PBEsol predicts that TiP-type ZrAs has an e-ph-limited resistivity at 300 K, minimised over current direction of 27.51 μΩ·cm, a ρ_max/ρ_min over crystal directions of 1.47, a phonon-limited electrical resistivity at 77 K from the Ziman formula of 4.23 μΩ·cm, a temperature coefficient of resistivity (TCR) due to electron-phonon scattering at 300 K of 0.370 % per K, a τ_Drude(300 K) of 19.2 fs and a PBEsol plasma energy of 2.88 eV.
r2SCAN gives the Ba-Ag compound BaAg in Pnma an e-ph-limited resistivity at 300 K, minimised over current direction of 41.64 μΩ·cm.
r2SCAN gives the lanthanum nickel nitride La2NiN in Cmcm an e-ph-limited resistivity at 300 K, minimised over current direction of 29.81 μΩ·cm.
PBEsol predicts that the titanium tin silicide Ti2SnSi3 in Pmmn has an e-ph-limited resistivity at 300 K, minimised over current direction of 20.55 μΩ·cm, a ρ_max/ρ_min over crystal directions of 4.09, a phonon-limited electrical resistivity at 77 K from the Ziman formula of 2.75 μΩ·cm, a temperature coefficient of resistivity (TCR) due to electron-phonon scattering at 300 K of 0.406 % per K, a τ_Drude(300 K) of 24.2 fs and a PBEsol plasma energy of 2.62 eV.
PBEsol gives γ-MoC an e-ph-limited resistivity at 300 K, minimised over current direction of 7.13 μΩ·cm, a ρ_max/ρ_min over crystal directions of 1.21, a phonon-limited electrical resistivity at 77 K from the Ziman formula of 0.30 μΩ·cm, a temperature coefficient of resistivity (TCR) due to electron-phonon scattering at 300 K of 0.542 % per K, a τ_Drude(300 K) of 35.2 fs and a PBEsol plasma energy of 4.28 eV.
PBEsol gives Sc4TiN5 in I4/mmm an e-ph-limited resistivity at 300 K, minimised over current direction of 21.48 μΩ·cm, a ρ_max/ρ_min over crystal directions of 1.64, a phonon-limited electrical resistivity at 77 K from the Ziman formula of 1.67 μΩ·cm, a temperature coefficient of resistivity (TCR) due to electron-phonon scattering at 300 K of 0.462 % per K, a τ_Drude(300 K) of 14.0 fs and a PBEsol plasma energy of 3.76 eV.
PBEsol gives NbRhP in Pnma an e-ph-limited resistivity at 300 K, minimised over current direction of 123.10 μΩ·cm, a ρ_max/ρ_min over crystal directions of 1.29, a phonon-limited electrical resistivity at 77 K from the Ziman formula of 26.28 μΩ·cm, a temperature coefficient of resistivity (TCR) due to electron-phonon scattering at 300 K of 0.357 % per K, a τ_Drude(300 K) of 3.9 fs and a PBEsol plasma energy of 2.95 eV.
PBEsol predicts that Nb2Co3Si in P63/mmc has an e-ph-limited resistivity at 300 K, minimised over current direction of 87.44 μΩ·cm, a ρ_max/ρ_min over crystal directions of 1.36, a phonon-limited electrical resistivity at 77 K from the Ziman formula of 17.40 μΩ·cm, a temperature coefficient of resistivity (TCR) due to electron-phonon scattering at 300 K of 0.361 % per K, a τ_Drude(300 K) of 5.0 fs and a PBEsol plasma energy of 3.04 eV.